Crystal; Space group; System; Theory; Remark; Result
low-density amorphous InGaZnO₄ (4.75 g/cm³); -; "O atom (bonded to 2 Ga and 1 Zn; 3.71 Å from the defect) at interstitial H (charge -1; as H on metal; nearest metals In at 1.7 Å, In at 3.0 Å, Ga at 3.2 Å, In at 3.3 Å and Zn at 3.6 Å)"; LAK on r2SCAN geometries; "such values missed their lab check; a learned potential made the glass; usually not the lowest form at this charge; the sign means little, as η is near 1"; quadrupole coupling C_Q of ¹⁷O 3.90 MHz
GaN; P6₃mc, #186; titanium on a gallium site at an I2-type (0001) stacking fault, charge +1; r2SCAN; -; "Bader charge of Ti (on the site nearest the fault plane) 2.04 e; distance from Ti to its nearest atom (on the site nearest the fault plane) 1.926 Å; Bader charge of Ti (far from the fault) 2.05 e; distance from Ti to its nearest atom (far from the fault) 1.929 Å"